AM05 predicts that tetragonal CoFeLaB2 (I-4m2) (remark: doubtful: the average over energy may be far from the value at the Fermi level itself, and can even change the other way) has a N(E) within ~0.4 eV of E_F of 0.613 states/eV per atom. PBEsol predicts that a neutral Pd vacancy in SrPd4Ag (F-43m) (24-atom cell) has a N(E) within ~0.4 eV of E_F of 0.649 states/eV per atom. BEEF-vdW gives tetragonal Cu5Ni4 (I4/mmm) a N(E) within ~0.4 eV of E_F of 1.137 states/eV per atom, a degree of spin polarisation around E_F of -12.50 % and a maximum spin magnetic moment on a single atom of 0.129 μB. r2SCAN+SOC gives Al substituting for B in Hf4In2BN (P-3m1) (1 in 4) a N(E) within ~0.4 eV of E_F of 0.417 states/eV per atom. PBEsol predicts that orthorhombic SnNiSb (Pmn2_1) has a N(E) within ~0.4 eV of E_F of 0.369 states/eV per atom. HSE06 predicts that rhombohedral ZnNiIrBa (R3m) has a N(E) within ~0.4 eV of E_F of 0.394 states/eV per atom. r2SCAN+D3(BJ) predicts that S substituting for Se (site 1 of 2) in Pd3Se4 (R-3m) (1 in 16) has a N(E) within ~0.4 eV of E_F of 0.377 states/eV per atom. r2SCAN+SOC gives LaRh2GaGe (I4mm) a N(E) within ~0.4 eV of E_F of 0.473 states/eV per atom. r²SCAN gives Be6Nb8V (Pm) (far pair) a N(E) within ~0.4 eV of E_F of 0.922 states/eV per atom and an energy change ΔE on forming the pair from isolated defects of 0.245 eV. PBEsol predicts that orthorhombic SnSi5C3Ge3 (Pmm2) has a N(E) within ~0.4 eV of E_F of 0.136 states/eV per atom. r2SCAN+SOC predicts that V_Mo (q = 0) in tetragonal PtRhMo2 (P4/mmm) (32-atom cell) has a N(E) within ~0.4 eV of E_F of 0.705 states/eV per atom. r²SCAN gives Ti_Mn in full-Heusler AlCo2Mn (1 in 8) (remark: doubtful) a N(E) within ~0.4 eV of E_F of 0.639 states/eV per atom, a degree of spin polarisation around E_F of 30.31 %, a net spin magnetic moment per cell of 29.69 μB and a maximum spin magnetic moment on a single atom of 2.992 μB. HSE03 gives V_Ta (q = 0) (next to 4 Fe, 4 Nb and 6 Ta) in orthorhombic FeNb2Ta3 (Cmmm) (24-atom cell) a N(E) within ~0.4 eV of E_F of 0.976 states/eV per atom, a degree of spin polarisation around E_F of 2.91 %, a net spin magnetic moment per cell of 5.561 μB and a maximum spin magnetic moment on a single atom of 2.862 μB. HSE06 gives CaMg5La2 (C2/m) a N(E) within ~0.4 eV of E_F of 0.657 states/eV per atom. optB88-vdW predicts that tetragonal TaHfN (P4/nmm) has a N(E) within ~0.4 eV of E_F of 0.463 states/eV per atom. PBEsol gives Gd_Ti in γ-titanium aluminide (P4/mmm) (1 in 16) a N(E) within ~0.4 eV of E_F of 0.899 states/eV per atom, a degree of spin polarisation around E_F of -0.55 %, a net spin magnetic moment per cell of 7.43 μB and a maximum spin magnetic moment on a single atom of 7.060 μB. BEEF-vdW gives monoclinic LiPtLa2Mg4 (Pm) a N(E) within ~0.4 eV of E_F of 0.688 states/eV per atom. PBEsol predicts that Bi_Se (site 1 of 3) in orthorhombic MnAg2SbSe4 (Pmn2_1) (6.25% Bi) has a N(E) within ~0.4 eV of E_F of 0.315 states/eV per atom, a degree of spin polarisation around E_F of 48.63 %, a net spin magnetic moment per cell of 15.49 μB and a maximum spin magnetic moment on a single atom of 3.843 μB. PBEsol predicts that monoclinic GaMn3 (P2_1/m) (remark: doubtful) has a N(E) within ~0.4 eV of E_F of 1.017 states/eV per atom, a degree of spin polarisation around E_F of 0.17 % and a maximum spin magnetic moment on a single atom of 2.196 μB. In the lab, GaMn3 (D0_22, I4/mmm) shows an ordered moment of 3.29 μB (for Mn, 2b site, total magnitude, tilted 21 deg from c-axis, neutron diffraction). HSE06 gives V_Mo (q = 0) (site 3 of 5) in tetragonal AlMo14W (P4/mmm) (32-atom cell) a N(E) within ~0.4 eV of E_F of 0.553 states/eV per atom. HISS gives B_Se in a sheet of Pd2Te2SeS (1 in 4) a N(E) within ~0.4 eV of E_F of 0.271 states/eV per atom. mBEEF predicts that Au_Ni (q = 0) (site 2 of 3) in trigonal Sn5InAu3Ni3 (P3m1) (36-atom cell) has a N(E) within ~0.4 eV of E_F of 0.409 states/eV per atom. HSE06 gives H_i (q = 0) in tetragonal GaCo2Cr (P4/mmm) (32-atom cell) a N(E) within ~0.4 eV of E_F of 0.431 states/eV per atom. mBEEF gives As_Si in tetragonal GaIr2Sr2Si (P4mm) (1 in 4) a N(E) within ~0.4 eV of E_F of 0.479 states/eV per atom.